crystal	system	theory	remark	result
amorphous multicomponent oxide with In, Ga and Zn cations in a mole ratio of 1:1:2	Zn atom (bonded to 4 O; 3.86 Å from the defect) at an O vacancy (charge +2; the missing O was bonded to 1 Ga and 3 Zn; nearest metals Zn at 2.1 Å, Zn at 2.3 Å, Ga at 2.9 Å, Zn at 2.9 Å and Zn at 3.4 Å)	LAK on r2SCAN geometries	such values missed their lab check; a learned potential made the glass	⁶⁷Zn quadrupole coupling C_Q (eQV_zz/h) 34.6 MHz
amorphous In-Ga-Zn oxide (In:Ga:Zn = 1:4:1)	Zn atom (bonded to 4 O at 1.90 to 1.99 Å), defect-free, quenched sample 7	LAK on r2SCAN geometries	such values missed their lab check; a learned potential made the glass	⁶⁷Zn quadrupole coupling C_Q (eQV_zz/h) -16.6 MHz
indium zinc oxide (amorphous, 1 In per 2 Zn)	Zn atom (bonded to 4 O; 2.63 Å from the defect) at interstitial H (charge +1; as a hydroxyl; nearest metals Zn at 2.3 Å, Zn at 2.4 Å, Zn at 2.6 Å, Zn at 2.6 Å and Zn at 2.6 Å)	LAK on r2SCAN geometries	such values missed their lab check; a learned potential made the glass	⁶⁷Zn quadrupole coupling C_Q (eQV_zz/h) 21.0 MHz
indium zinc oxide (amorphous, 1 In per 5 Zn)	Zn atom (bonded to 4 O; 3.72 Å from the defect) at interstitial H (charge -1; as H on metal; nearest metals Zn at 1.7 Å, Zn at 1.7 Å, Zn at 2.1 Å, Zn at 2.6 Å and In at 3.1 Å)	r2SCAN	such values missed their lab check; a learned potential made the glass; usually not the lowest form at this charge	⁶⁷Zn quadrupole coupling C_Q (eQV_zz/h) 24.1 MHz; electric field gradient asymmetry parameter 0.72
gallium zinc oxide (amorphous, 2 Ga per 1 Zn)	Zn atom (bonded to 4 O; 2.83 Å from the defect) at an O vacancy with one H 2.0 Å away (charge -1; as H on metal; the missing O was bonded to 2 Ga and 2 Zn; the metals nearest to the vacant site are Ga at 1.5 Å, Zn at 1.6 Å, Ga at 2.0 Å, Zn at 2.7 Å and Zn at 2.8 Å)	HSE06 on r2SCAN geometries	such values missed their lab check; a learned potential made the glass; metals trap two of the electrons	⁶⁷Zn quadrupole coupling C_Q (eQV_zz/h) 23.3 MHz
indium zinc oxide (amorphous, 5 In per 1 Zn)	Zn atom (bonded to 5 O; 2.87 Å from the defect) at an O vacancy with one H 3.7 Å away (charge -1; as H on metal; the missing O was bonded to 3 In; the metals nearest to the vacant site are In at 1.9 Å, In at 2.0 Å, In at 2.4 Å, In at 2.7 Å and Zn at 4.0 Å)	r2SCAN	such values missed their lab check; a learned potential made the glass; the structure isn't a minimum in HSE06; it may ionize in a larger cell; metals trap two of the electrons, and in HSE06 such forms are almost never as stable as charge +1	⁶⁷Zn quadrupole coupling C_Q (eQV_zz/h) 33.9 MHz; electric field gradient asymmetry parameter 0.70
gallium zinc oxide (amorphous, 1 Ga per 5 Zn)	Zn atom (bonded to 4 O; 3.18 Å from the defect) at interstitial H (charge -1; as H on metal; nearest metals Zn at 1.6 Å, Zn at 1.7 Å, Zn at 2.8 Å, Zn at 3.1 Å and Zn at 3.2 Å)	LAK on r2SCAN geometries	such values missed their lab check; a learned potential made the glass; usually not the lowest form at this charge; includes a lasting rearrangement of the glass	⁶⁷Zn quadrupole coupling C_Q (eQV_zz/h) -20.2 MHz
amorphous multicomponent oxide with In, Ga and Zn cations in a mole ratio of 2:1:2	Zn atom (neighbours O at 1.94, 1.98, 2.04 and 2.18 Å; nearest metal In at 3.04 Å; 2.11 Å from the defect) at an O vacancy (charge +2; the missing O was bonded to 2 In, 1 Ga and 1 Zn; nearest metals Ga at 1.6 Å, Zn at 2.1 Å, In at 2.6 Å, In at 2.8 Å and Zn at 3.4 Å)	LAK on r2SCAN geometries	such values missed their lab check; a learned potential made the glass; the sign means little, as η is near 1	⁶⁷Zn quadrupole coupling C_Q (eQV_zz/h) -18.2 MHz; electric field gradient asymmetry parameter 0.98
gallium zinc oxide (amorphous, 1 Ga per 1 Zn)	Zn atom (bonded to 4 O at 1.94 to 2.03 Å), quenched structure 5, no defects	LAK on r2SCAN geometries	such values missed their lab check; a learned potential made the glass; the sign means little, as η is near 1	⁶⁷Zn quadrupole coupling C_Q (eQV_zz/h) 17.1 MHz
amorphous In-Ga-Zn oxide (In:Ga:Zn = 3:1:2)	Zn atom (bonded to 4 O; 3.01 Å from the defect) at two interstitial H from a split H2 (charge 0; as one H on metal and a hydroxyl; the metals nearest to either H are Zn at 1.6 Å, Zn at 1.9 Å, Ga at 2.3 Å, Zn at 2.5 Å and In at 2.7 Å)	LAK on r2SCAN geometries	such values missed their lab check; a learned potential made the glass; includes a lasting rearrangement of the glass	⁶⁷Zn quadrupole coupling C_Q (eQV_zz/h) -24.7 MHz
amorphous multicomponent oxide with In, Ga and Zn cations in a mole ratio of 2:3:1	Zn atom (bonded to 4 O; 3.02 Å from the defect) at an O vacancy holding two H (charge 0; as two H on metals; the missing O was bonded to 2 In and 1 Ga; nearest metals Ga at 1.8 Å, In at 2.1 Å, In at 2.5 Å, Ga at 3.0 Å and Zn at 3.0 Å)	HSE06 on r2SCAN geometries	such values missed their lab check; a learned potential made the glass; the sign means little, as η is near 1	⁶⁷Zn quadrupole coupling C_Q (eQV_zz/h) -18.2 MHz
amorphous multicomponent oxide with In, Ga and Zn cations in a mole ratio of 1:1:4	Zn atom (bonded to 4 O at 1.93 to 1.99 Å), quenched structure 6, no defects	r2SCAN with semicore states	such values missed their lab check; a learned potential made the glass	⁶⁷Zn quadrupole coupling C_Q (eQV_zz/h) 12.1 MHz
amorphous multicomponent oxide with In, Ga and Zn cations in a mole ratio of 1:2:1	Zn atom (bonded to 4 O at 1.91 to 2.07 Å), quenched structure 8, no defects	LAK on r2SCAN geometries	such values missed their lab check; a learned potential made the glass	⁶⁷Zn quadrupole coupling C_Q (eQV_zz/h) 25.2 MHz
amorphous multicomponent oxide with In, Ga and Zn cations in a mole ratio of 5:1:6	Zn atom (bonded to 4 O; 3.13 Å from the defect) at an O vacancy holding one H (charge +1; as H on metal; the missing O was bonded to 1 In and 2 Zn; nearest metals Zn at 1.9 Å, Zn at 2.0 Å, In at 2.3 Å, Zn at 2.8 Å and Zn at 3.1 Å)	r2SCAN	such values missed their lab check; a learned potential made the glass; includes a lasting rearrangement of the glass	⁶⁷Zn quadrupole coupling C_Q (eQV_zz/h) 28.3 MHz; electric field gradient asymmetry parameter 0.19
amorphous multicomponent oxide with In, Ga and Zn cations in a mole ratio of 2:1:3	Zn atom (bonded to 4 O; to 5 O without the defect; 3.76 Å from the defect) at interstitial H (charge -1; as H on metal; nearest metals Zn at 1.6 Å, Zn at 1.7 Å, Zn at 2.8 Å, Zn at 2.8 Å and Ga at 3.0 Å)	LAK on r2SCAN geometries	such values missed their lab check; a learned potential made the glass; usually not the lowest form at this charge	⁶⁷Zn quadrupole coupling C_Q (eQV_zz/h) -33.3 MHz
amorphous multicomponent oxide with In, Ga and Zn cations in a mole ratio of 1:3:6	Zn atom (bonded to 4 O at 1.98 to 2.01 Å), quenched structure 6, no defects	LAK on r2SCAN geometries	such values missed their lab check; a learned potential made the glass	⁶⁷Zn quadrupole coupling C_Q (eQV_zz/h) 35.3 MHz